Computed values

1. GdHAt2 in P63/mmc: HSE06+D3(BJ) calculated band gap 2.85 eV
2. Ti2NbMo5 in C2/m: optB86b-vdW density of states within about 0.2 eV of the Fermi level 0.984 states/eV per atom
3. K3GeSe3 in C2/m, ε_biax = -2.4% in the (010) plane: r²SCAN0 calculated smallest direct gap 3.792 eV
4. HfZrS4 in P2/m, uniaxial strain ∥ [010]: -3%: r²SCAN+rVV10 energy relative to the unstrained cell 9.495 meV/atom, uniaxial stress, positive in tension -4.530 GPa
5. MoAsP in C2/m: SOGGA volume 15.4 Å³/atom
6. NiCuZnAl in Cmm2: AM05 density of states within about 0.4 eV of the Fermi level 0.359 states/eV per atom
7. Al5N2P2Sb in R3m, uniaxial strain ∥ [11-20]: +0.75%: HSE06 hybrid DFT energy relative to the unstrained cell -0.166 meV/atom, uniaxial stress, positive in tension 0.154 GPa
8. RhCu2Al in P4mm: r²SCAN+rVV10 density of states within about 0.2 eV of the Fermi level 0.366 states/eV per atom, mean Fermi velocity 5.145 10⁵ m/s, Drude plasma energy (mean over directions) 5.133 eV, Drude plasma energy (in the basal plane) 5.641 eV, Drude plasma energy (along c) 3.927 eV, resistivity times mean free path, ρλ (mean over directions) 13.08 10⁻¹⁶ Ω m²
9. Nb4Ni in C2/m: HSE06 hybrid DFT density of states within about 0.2 eV of the Fermi level 0.683 states/eV per atom
10. SnSi2Ge3 in P3m1: GFN1-xTB (tight binding) bulk modulus 70 GPa
11. ScTi in P-6m2, superlattice, 3/3 stacking: DFT (PBEsol) density 3.881 g/cm³, mean distance to the nearest neighbour 2.913 Å, lattice constant a 3.075 Å, lattice constant c 14.55 Å, mean distance from Ti to its 12 nearest neighbours 2.972 Å, mean distance from Sc to its 12 nearest neighbours 3.111 Å
12. Sc2C in I41/amd, on the lattice of Sc2O: r2SCAN meta-GGA mean distance to the nearest neighbour 2.190 Å, mean distance from the C site to its 6 nearest neighbours 2.222 Å
13. CrCo2In in Fm-3m: r2SCAN meta-GGA lowest optical phonon at the zone centre (negative if imaginary) 197.9 cm⁻¹
14. HfTa3Cr8 in P-4m2: PET-OMat-S (machine-learned potential) elastic constant C44 93.18 GPa, Poisson's ratio (Hill average) 0.338, longitudinal speed of sound in a polycrystal 5.562 km/s, transverse speed of sound in a polycrystal 2.752 km/s, elastic Debye temperature 380.8 K
15. Ga3B2As5 in Imm2: DFT (PBEsol) lowest optical phonon at the zone centre (negative if imaginary) 65.52 cm⁻¹
16. Rb2LiScCl6 in Fm-3m: HSE06 hybrid DFT formation energy -2.19 eV/atom